asymmetric 61.9° grain boundary (1 -5 5)/(-7 -1 1) (Σ17) in fcc Al / r²SCAN + Landauer transport (remark: this method missed its lab check) / RA product: 0.373 fΩ m² / mean electron reflectance with the (1 -5 5) grain as the incident side: 32.4 % / mean electron reflectance with the (-7 -1 1) grain as the incident side: 36.6 % / Landauer conductance divided by cross-sectional area: 0.9256 ×10¹⁵ S/m²
asymmetric 38.8° grain boundary (-8 -11 10)/(16 -5 -2) (Σ95) in fcc Ir / PBEsol+SOC + Landauer transport (remark: the same calculation in r2SCAN missed its lab check) / RA product: 0.663 fΩ m² / mean electron reflectance with the (-8 -11 10) grain as the incident side: 54.2 % / mean electron reflectance with the (16 -5 -2) grain as the incident side: 56.9 % / Landauer conductance divided by cross-sectional area: 0.8377 ×10¹⁵ S/m²
(50-52) twin–matrix interface in MoP (structure type WC) / r²SCAN + Landauer transport (remark: this method missed its lab check on pure metals' clean boundaries; a lower structure may exist; may depend on the cell's size) / RA product: 2.86 fΩ m² / ⟨R⟩, average electron reflection probability: 64.2 % / Landauer conductance divided by cross-sectional area: 0.2241 ×10¹⁵ S/m²
bcc Mo(110) / R-3m CaSi2(11-20) junction, stack order bottom → top, 10:1 coincidence-lattice match, strained by at most 1.4%, twist angle 1° between consecutive crystals' close-packed rows / r²SCAN + Landauer transport (remark: this method missed its lab check on sharp joins of pure metals; an idealized interface; sensitive to the cell, as the crystal has few channels) / RA product: 9.32 fΩ m² / mean electron reflection probability for incidence from the lower Mo: 93.4 % / ⟨R⟩ from the top CaSi2 side: 52.3 % / Landauer conductance divided by cross-sectional area: 0.07822 ×10¹⁵ S/m²
asymmetric 52.2° grain boundary (3 -4 0)/(2 -11 10) (Σ75) in fcc Rh / r²SCAN + Landauer transport (remark: this method missed its lab check) / RA product: 0.414 fΩ m² / mean electron reflectance with the (3 -4 0) grain as the incident side: 49.3 % / mean electron reflectance with the (2 -11 10) grain as the incident side: 48.8 % / Landauer conductance divided by cross-sectional area: 1.186 ×10¹⁵ S/m²
the Si-terminated fluorite NiSi2(111) / 7 atomic planes of Ti-terminated rock-salt TiN(111) / Si-terminated fluorite NiSi2(111) junction, listed from the bottom up, matched at 7:12:7 surface cells, strained by up to 1.9%, each crystal's close-packed rows turned from the last one's by 11° then 11°, the two leads twinned / r²SCAN + Landauer transport (remark: this method missed its lab check on sharp joins of pure metals; an idealized interface) / RA product: 7.72 fΩ m² / ⟨R⟩, average electron reflection probability: 80.8 % / Landauer conductance divided by cross-sectional area: 0.1048 ×10¹⁵ S/m²
B20 CoSi(001) / 7 atomic planes of N-terminated rock-salt TiN(111) / B20 CoSi(001) junction, stack listed bottom to top, 5:12:5 surface unit cells, maximum strain 2.4%, twist between close-packed rows of successive crystals 7° then 7° / r²SCAN + Landauer transport (remark: this method missed its lab check on sharp joins of pure metals; an idealized interface; may not be converged; sensitive to the cell, as the crystal has few channels) / RA product: 71.7 fΩ m² / ⟨R⟩, average electron reflection probability: 82.1 % / Landauer conductance divided by cross-sectional area: 0.01145 ×10¹⁵ S/m²
Σ9 (111)/(-1-15)[1-10] asymmetric tilt grain boundary in rock-salt TiN / r²SCAN + Landauer transport (remark: this method missed its lab check on pure metals' clean boundaries; a lower structure may exist; may not be converged) / RA product: 1.73 fΩ m² / mean electron reflectance with the (111) grain as the incident side: 70.1 % / mean electron reflectance with the (-1-15) grain as the incident side: 66.6 % / Landauer conductance divided by cross-sectional area: 0.3948 ×10¹⁵ S/m²
C54 TiSi2(001) / 7 atomic planes of N-terminated rock-salt TiN(111) / hcp Ru(0001) junction, stack order bottom-up, domain matching of 3:7:9 surface cells, strains within 2.7%, in-plane rotations of close-packed directions of 18° and 19° across successive interfaces, axis convention a < b < c / r²SCAN + Landauer transport (remark: this method missed its lab check on sharp joins of pure metals; an idealized interface) / RA product: 3.23 fΩ m² / mean probability of reflection for electrons arriving from the underlying TiSi2: 58.5 % / mean electron reflection probability for incidence from the upper Ru: 86.8 % / Landauer conductance divided by cross-sectional area: 0.2248 ×10¹⁵ S/m²
Σ17 (334)[1-10] symmetric tilt grain boundary in bcc Mo / PBEsol + Landauer transport (remark: the same calculation in r2SCAN missed its lab check) / RA product: 0.701 fΩ m² / ⟨R⟩, average electron reflection probability: 46.7 % / Landauer conductance divided by cross-sectional area: 0.6662 ×10¹⁵ S/m²
CsCl-type RhAl(110) / 4 atomic planes of hcp Ru(0001) / CsCl-type RhAl(110) junction, bottom-up, matched 5:10:5 in-plane cells, ≤ 3.3% lattice strain, aligned close-packed directions / PBEsol + Landauer transport (remark: the same calculation in r2SCAN missed its lab check on sharp joins of pure metals; an idealized interface) / RA product: 3.82 fΩ m² / ⟨R⟩, average electron reflection probability: 61.6 % / Landauer conductance divided by cross-sectional area: 0.1612 ×10¹⁵ S/m²
the bcc Mo(110) / 4 atomic planes of hcp Ru(0001) / bcc Mo(110) junction, listed from the bottom up, matched at 14:15:14 surface cells, strained by up to 1.8%, each crystal's close-packed rows turned from the last one's by 11° then 11° / r²SCAN + Landauer transport (remark: this method missed its lab check on sharp joins of pure metals; an idealized interface) / RA product: 1.35 fΩ m² / ⟨R⟩, average electron reflection probability: 61.2 % / Landauer conductance divided by cross-sectional area: 0.4541 ×10¹⁵ S/m²
the (111) twin boundary in MnP-type NiSi / PBEsol + Landauer transport (remark: the same calculation in r2SCAN missed its lab check on pure metals' clean boundaries) / RA product: 1.47 fΩ m² / ⟨R⟩, average electron reflection probability: 47.7 % / Landauer conductance divided by cross-sectional area: 0.3250 ×10¹⁵ S/m²
the Σ11 (7 7 10)/(1 1 14)[1-10] asymmetric tilt grain boundary in bcc Ta / LAK + Landauer transport (remark: the same calculation in r2SCAN missed its lab check; a lower structure may exist; may depend on the cell's size) / RA product: 0.887 fΩ m² / mean electron reflectance with the (7 7 10) grain as the incident side: 58.9 % / mean electron reflectance with the (1 1 14) grain as the incident side: 60.2 % / Landauer conductance divided by cross-sectional area: 0.6715 ×10¹⁵ S/m²
[1-210] symmetric tilt grain boundary with boundary plane (10-15) in hcp Os / r²SCAN + Landauer transport (remark: this method missed its lab check; may not be converged) / RA product: 0.933 fΩ m² / ⟨R⟩, average electron reflection probability: 58.0 % / Landauer conductance divided by cross-sectional area: 0.6219 ×10¹⁵ S/m²
Σ9 (111)/(-1-15) [1-10] asymmetric tilt boundary in an fcc silver bicrystal / LAK + Landauer transport (remark: the same calculation in r2SCAN missed its lab check) / RA product: 0.113 fΩ m² / ⟨R⟩, average electron reflection probability: 8.98 % / Landauer conductance divided by cross-sectional area: 0.7910 ×10¹⁵ S/m²
fcc Cu(001) / Al-terminated CsCl-type NiAl(001) junction, stack order bottom → top, 5:4 coincidence-lattice match, strained by at most 0.7%, twist angle 27° between consecutive crystals' close-packed rows / r²SCAN + Landauer transport (remark: this method missed its lab check on sharp joins of pure metals; an idealized interface) / RA product: 0.616 fΩ m² / mean electron reflection probability for incidence from the lower Cu: 42.2 % / ⟨R⟩ from the top NiAl side: 36.0 % / Landauer conductance divided by cross-sectional area: 0.6351 ×10¹⁵ S/m²
fcc Ir(111)/bcc Mo(110)/fcc Ir(111) trilayer with a spacer 7 atomic planes thick, bottom layer first, near-coincidence cell with 15, 14 and 15 surface unit cells, strain no more than 1.4%, twist angles between neighbouring crystals' close-packed directions θ1 = 11°, θ2 = 11°, parallel lead orientations (no twin) / r²SCAN + Landauer transport (remark: this method missed its lab check on sharp joins of pure metals; an idealized interface) / RA product: 1.77 fΩ m² / ⟨R⟩, average electron reflection probability: 76.9 % / Landauer conductance divided by cross-sectional area: 0.4353 ×10¹⁵ S/m²
asymmetric 45° (-3 0 -1)/(5 -3 4) interface in a bicrystal of C11b MoSi2 / PBEsol + Landauer transport (remark: the same calculation in r2SCAN missed its lab check on pure metals' clean boundaries; sensitive to the cell, as the crystal has few channels; a form of nearly equal energy has another resistance) / RA product: 27.1 fΩ m² / mean electron reflectance with the (-3 0 -1) grain as the incident side: 77.1 % / mean electron reflectance with the (5 -3 4) grain as the incident side: 78.4 % / Landauer conductance divided by cross-sectional area: 0.02871 ×10¹⁵ S/m²
hcp Ru(0001) / 1 atomic plane of bcc Ta(110) / hcp Ru(0001) junction, stack listed bottom to top, 11:9:11 surface unit cells, maximum strain 0.1%, twist between close-packed rows of successive crystals 5° then 5° / PBEsol + Landauer transport (remark: the same calculation in r2SCAN missed its lab check on sharp joins of pure metals; an idealized interface) / RA product: 0.724 fΩ m² / ⟨R⟩, average electron reflection probability: 54.9 % / Landauer conductance divided by cross-sectional area: 0.7585 ×10¹⁵ S/m²
interface between bcc Mo(110) and CsCl-structured OsAl(110), bottom-to-top order, commensurate at 4:2 surface unit cells, ≤2.6% strain, close-packed directions aligned / r²SCAN + Landauer transport (remark: this method missed its lab check on sharp joins of pure metals; an idealized interface) / RA product: 2.83 fΩ m² / mean electron reflection probability for incidence from the lower Mo: 77.6 % / ⟨R⟩ from the top OsAl side: 78.5 % / Landauer conductance divided by cross-sectional area: 0.2759 ×10¹⁵ S/m²
B20 CoSi(001) / one sheet of graphene / B20 CoSi(001) junction, listed from the bottom up, matched at 4:15:4 surface cells, strained by up to 1.5%, each crystal's close-packed rows turned from the last one's by 7° then 7°, taking the sheet's zigzag rows / LDA + Landauer transport (remark: the same calculation in r2SCAN missed its lab check on sharp joins of pure metals; an idealized interface; sensitive to the cell, as the crystal has few channels; its magnetic state is unsure; a lower structure may exist) / RA product: 706 fΩ m² / ⟨R⟩, average electron reflection probability: 98.3 % / Landauer conductance divided by cross-sectional area: 0.001393 ×10¹⁵ S/m²
fcc Ir(111)/TiN(001)/fcc Ir(111) junction with 4 atomic layers of rock-salt TiN, bottom layer first, near-coincidence cell with 16, 11 and 16 surface unit cells, strain no more than 2.4%, twist angles between neighbouring crystals' close-packed directions θ1 = 4°, θ2 = 4°, parallel lead orientations (no twin) / PBEsol + Landauer transport (remark: the same calculation in r2SCAN missed its lab check on sharp joins of pure metals; an idealized interface; a lower structure may exist) / RA product: 2.51 fΩ m² / ⟨R⟩, average electron reflection probability: 82.8 % / Landauer conductance divided by cross-sectional area: 0.3307 ×10¹⁵ S/m²
Σ75 (7-51)[11-2] symmetric tilt grain boundary in bcc W / r²SCAN + Landauer transport (remark: this method missed its lab check) / RA product: 1.21 fΩ m² / ⟨R⟩, average electron reflection probability: 49.9 % / Landauer conductance divided by cross-sectional area: 0.4129 ×10¹⁵ S/m²
the hcp Ru(0001) / C2/m Al8Mo3(010) junction, listed from the bottom up, matched at 14:1 surface cells, strained by up to 2.4%, each crystal's close-packed rows turned from the last one's by 9° / PBEsol + Landauer transport (remark: the same calculation in r2SCAN missed its lab check on sharp joins of pure metals; an idealized interface; sensitive to the cell, as the crystal has few channels) / RA product: 52.2 fΩ m² / mean electron reflection probability for incidence from the lower Ru: 99.2 % / ⟨R⟩ from the top Al8Mo3 side: 45.0 % / Landauer conductance divided by cross-sectional area: 0.01380 ×10¹⁵ S/m²
Cl-decorated interface (11.5 Cl/nm²) between two L1_2-phase Al3Sc(111) crystals, stacking from bottom to top, close-packed rows parallel, leads aligned / LAK + Landauer transport (remark: the same calculation in r2SCAN missed its lab check on sharp joins of pure metals; an idealized interface; a lower structure may exist) / RA product: 101 fΩ m² / ⟨R⟩, average electron reflection probability: 98.2 % / Landauer conductance divided by cross-sectional area: 0.009731 ×10¹⁵ S/m²
Ti-terminated NaCl-type TiN(111)/fcc Rh(111) heterostructure, stack order bottom → top, 7:9 coincidence-lattice match, strained by at most 0.9%, twist angle 19° between consecutive crystals' close-packed rows / PBEsol + Landauer transport (remark: the same calculation in r2SCAN missed its lab check on sharp joins of pure metals; an idealized interface) / RA product: 0.788 fΩ m² / mean probability of reflection for electrons arriving from the underlying TiN: 45.9 % / mean electron reflection probability for incidence from the upper Rh: 67.2 % / Landauer conductance divided by cross-sectional area: 0.7177 ×10¹⁵ S/m²
the fcc Cu(111) / 6.8 N atoms per nm² / hcp Ru(0001) junction, listed from the bottom up, matched at 13:12 surface cells, strained by up to 1.4%, each crystal's close-packed rows turned from the last one's by 16° / LAK + Landauer transport (remark: the same calculation in r2SCAN missed its lab check on sharp joins of pure metals; an idealized interface) / RA product: 1.16 fΩ m² / mean electron reflection probability for incidence from the lower Cu: 52.5 % / mean electron reflection probability for incidence from the upper Ru: 69.6 % / Landauer conductance divided by cross-sectional area: 0.5282 ×10¹⁵ S/m²
fcc Rh(111) / one sheet of 2H-MoS2 / fcc Rh(111) junction, listed from the bottom up, matched at 4:3:4 surface cells, strained by up to 1.3%, each crystal's close-packed rows turned from the last one's by 30° then 30°, the two leads twinned, taking the sheet's zigzag rows / LAK + Landauer transport (remark: the same calculation in r2SCAN missed its lab check on sharp joins of pure metals; an idealized interface) / RA product: 1.82 fΩ m² / ⟨R⟩, average electron reflection probability: 80.2 % / Landauer conductance divided by cross-sectional area: 0.4411 ×10¹⁵ S/m²
the (20-21) twin boundary in WC-type TaN / r²SCAN + Landauer transport (remark: this method missed its lab check on pure metals' clean boundaries; a lower structure may exist; sensitive to the cell, as the crystal has few channels) / RA product: 85.0 fΩ m² / ⟨R⟩, average electron reflection probability: 73.9 % / Landauer conductance divided by cross-sectional area: 0.008691 ×10¹⁵ S/m²
bcc Mo(110) / 28.3 O atoms per nm² / bcc W(110) junction, ordered bottom → top, strained ≤0.3%, close-packed directions in parallel / LDA + Landauer transport (remark: the same calculation in r2SCAN missed its lab check on sharp joins of pure metals; an idealized interface; its magnetic state is unsure) / RA product: 12.6 fΩ m² / mean electron reflection probability for incidence from the lower Mo: 93.9 % / mean electron reflection probability for incidence from the upper W: 92.0 % / Landauer conductance divided by cross-sectional area: 0.07357 ×10¹⁵ S/m²
hcp Ru(0001) / 7.1 O atoms per nm² / fcc Rh(111) junction, ordered bottom → top, strained ≤0.3%, close-packed directions in parallel / r²SCAN + Landauer transport (remark: this method missed its lab check on sharp joins of pure metals; an idealized interface; it has moments that may be an artifact) / RA product: 0.622 fΩ m² / mean electron reflection probability for incidence from the lower Ru: 49.0 % / mean electron reflection probability for incidence from the upper Rh: 59.8 % / Landauer conductance divided by cross-sectional area: 0.8745 ×10¹⁵ S/m²